Simulation summary

Q: What does DFT (LDA) give for TaVSe5 (I4mm, tetragonal)?
A: The density of states N(E) averaged over approximately E_F ± 0.2 eV is 0.709 states/eV per atom and the maximum spin magnetic moment on a single atom is 0.000 μB.

Q: What does DFT (LDA) give for CoNi3Si4 (Pm, monoclinic) ((100) plane strained biaxially by +3%, remaining dimensions unchanged)?
A: The density of states N(E) averaged over approximately E_F ± 0.2 eV is 0.296 states/eV per atom.

Task: estimate the revPBE result for Na2TaBiO6 (P4/mmm, tetragonal) (remark: doubtful).
Answer: density of states N(E) averaged over approximately E_F ± 0.2 eV 0.127 states/eV per atom

Task: estimate the DFT (PBE) result for bcc molybdenum.
Answer: density of states N(E) averaged over approximately E_F ± 0.2 eV 0.624 states/eV per atom, average band velocity magnitude at E_F 7.848 10⁵ m/s, isotropic shear modulus μ (Hill approximation) 119.1 GPa, E_VRH 310.2 GPa, second-order elastic constant C11 464.1 GPa and second-order elastic constant C12 159.8 GPa
As measured, Mo (Im-3m) has a shear modulus of 119.64 GPa (polycrystal, 298 K), a Young's modulus of 324 GPa (bcc, 298 K), a C11 of 460 GPa (bcc) and a C12 of 174 GPa (cubic, single crystal).

Task: estimate the DFT (LDA) result for Bi2Te (P4/nmm, tetragonal) (external pressure of 2 GPa).
Answer: density of states N(E) averaged over approximately E_F ± 0.2 eV 0.578 states/eV per atom

Task: estimate the optB88-vdW result for NaCl-type scandium bismuthide.
Answer: density of states N(E) averaged over approximately E_F ± 0.2 eV 0.183 states/eV per atom, average band velocity magnitude at E_F 5.841 10⁵ m/s, isotropic shear modulus μ (Hill approximation) 34.23 GPa, E_VRH 86.68 GPa, second-order elastic constant C11 140.6 GPa and second-order elastic constant C12 22.44 GPa

Task: estimate the DFT (PBEsol) result for Au4InAs (F-43m) (remark: doubtful).
Answer: density of states N(E) averaged over approximately E_F ± 0.2 eV 0.358 states/eV per atom

Task: estimate the MS2 result for Rb2Zn3GeAs4 (C222) (+2% biaxial strain in the (001) plane, other dimensions held) (remark: doubtful).
Answer: density of states N(E) averaged over approximately E_F ± 0.2 eV 0.102 states/eV per atom

Q: What does DFT (LDA) give for ordered ReSe1.5Te0.5 (P3m1, trigonal) (external pressure of 4 GPa)?
A: The density of states N(E) averaged over approximately E_F ± 0.2 eV is 0.801 states/eV per atom.

Task: estimate the DFT (PBE) result for CeNi4Al (Cmmm) (on the lattice of CeNi4Si) (remark: doubtful).
Answer: density of states N(E) averaged over approximately E_F ± 0.2 eV 0.984 states/eV per atom

Task: estimate the SCAN result for HfMoP2 (Imm2, orthorhombic) (-1.6% [001] uniaxial strain).
Answer: density of states N(E) averaged over approximately E_F ± 0.2 eV 0.156 states/eV per atom and average band velocity magnitude at E_F 3.277 10⁵ m/s

Q: What does WC give for CoBC (P-6m2, hexagonal)?
A: The density of states N(E) averaged over approximately E_F ± 0.2 eV is 1.038 states/eV per atom, the average band velocity magnitude at E_F is 1.902 10⁵ m/s, the spin polarisation in the vicinity of the Fermi level is -86.34 % and the maximum spin magnetic moment on a single atom is 1.554 μB.

Q: What does DFT (LDA) give for hexagonal diamond tin (remark: doubtful)?
A: The density of states N(E) averaged over approximately E_F ± 0.2 eV is 0.038 states/eV per atom.

Q: What does DFT (PBEsol) give for a nanosheet of ZrSnTe4 (+0.8% equibiaxial in-plane strain)?
A: The density of states N(E) averaged over approximately E_F ± 0.2 eV is 0.324 states/eV per atom, the ΔE vs. the undeformed cell is 0.983 meV atom⁻¹ and the mean in-plane 2D stress (positive = tensile) is 0.438 N/m.

Q: What does rev-vdW-DF2 give for W2MoGe2Si4 (Cm, monoclinic)?
A: The density of states N(E) averaged over approximately E_F ± 0.2 eV is 0.134 states/eV per atom.

Q: What does DFT (PBEsol) give for PtNi3Ge2Si2 (Pm, monoclinic) ((001) plane strained biaxially by -0.5%)?
A: The density of states N(E) averaged over approximately E_F ± 0.2 eV is 0.343 states/eV per atom.